{"compound": "Mg2V2O7", "space_group": "C2/m", "system": "(110) surface, 10.1 Å film", "method": "HSE06 hybrid DFT", "mean NN distance [Å]": 1.753, "separation of the film's two opposite outermost atomic planes [Å]": 9.463, "minimum interatomic distance [Å]": 1.671}
{"compound": "LaPrAg2O5", "space_group": "Cm", "method": "GGA-PBEsol", "average volume per atom [Å³/atom]": 14.2}
{"compound": "rock-salt lead monoselenide", "space_group": "Fm-3m, No. 225", "system": "Ni dopant on a Pb site, 1 in 16", "method": "r2SCAN meta-GGA", "ΔE_sub [eV]": 1.79}
{"compound": "NbWTi2C4", "space_group": "R-3m, No. 166", "system": "neutral missing Nb atom, 32-atom cell", "method": "AM05", "density of electronic states g(E) within roughly 0.4 eV on either side of the Fermi level [states/eV per atom]": 0.307}
{"compound": "LaIr2Ga2", "space_group": "P4/nmm, No. 129", "system": "(100) facet, 6.4 Å film", "method": "r2SCAN meta-GGA", "surface energy per unit area [J m⁻²]": 1.49}
{"compound": "Mo7Ni", "space_group": "Im-3m, No. 229", "system": "neutral missing Mo atom (next to 8 Mo), 32-atom cell", "method": "GGA-PBEsol", "remark": "doubtful: the average over energy may be far from the value at the Fermi level itself, and can even change the other way", "density of electronic states g(E) within roughly 0.4 eV on either side of the Fermi level [states/eV per atom]": 0.967}
{"compound": "CdPSe2S", "space_group": "C2/m, No. 12", "system": "2D form, 1 layer", "method": "HSE06+D3", "effective mass of electrons [m0]": 0.22}
{"compound": "RhBiS2", "space_group": "R-3m", "system": "neutral Bi-on-S antisite, 28-atom cell, from the pure elements", "method": "r2SCAN meta-GGA", "remark": "doubtful", "formation energy E_f [eV]": 2.29}